First-principles data

Crystal  Space group  Theory  Remark  net spin moment [μB per atom]
Ti2Sn  P-62m, #189  r2SCANh  the magnetic order is undecided  0.00